DFT results

interstitial H in amorphous In-Ga-Zn oxide (In:Ga:Zn = 3:1:1), 168-atom sample no. 5 by DD-PBE0 + transition-state theory with r2SCAN prefactors (remark: a learned potential made the glass; the activation energy is too high, to judge by measurements) → log10(D [cm²/s]) (q = +1, T = 100 °C) -17.6, log10(D [cm²/s]) (q = +1, T = 200 °C) -14.1